Simulation summary

Formula, Symmetry, Case, experiment, Theory, Computed smallest direct gap [eV]
ordered WSe0.5Te1.5, "P2_1/m, No. 11", "2D sheet, 2 layers", -, vdW-DF2, 0.834
(010)-oriented Hg3STe2 surface, "Imm2, No. 44", 20.1 Å film, -, HSE06, 0.512
Mg2N2Zn, "I4/mmm, No. 139", -, -, HSE06, 1.449
(101)-oriented rutile-type calcium chloride surface, -, 13.9 Å film, "bulk CaCl2 (Pnnm): band gap 10.5 eV (single crystal, XPS and quantum yield)", HSE06, 6.361